Calculated properties

Y5Si3 in P63/mcm
functional: r2SCAN
shear modulus: 57 GPa
Young's modulus: 136 GPa

Mg3O(OH)4 in P-3m1
functional: r2SCAN+rVV10
shear modulus: 45 GPa
Young's modulus: 109 GPa

ZrPd2Si2 in I4/mmm
functional: r2SCAN
shear modulus: 63 GPa
Young's modulus: 168 GPa

Tl6SeS2 in P31m
functional: r2SCAN+rVV10
shear modulus: 10 GPa
Young's modulus: 26 GPa

Zr3Cu3O in Fd-3m
functional: r2SCAN+rVV10
shear modulus: 70 GPa
Young's modulus: 184 GPa

TbNiGe in Pnma
functional: r2SCAN
shear modulus: 61 GPa
Young's modulus: 156 GPa

ScV2O6 in P2_1/m
functional: r2SCAN+U
shear modulus: 25 GPa
Young's modulus: 66 GPa

Ba3Au2 in R-3
functional: r2SCAN+rVV10
shear modulus: 8 GPa
Young's modulus: 22 GPa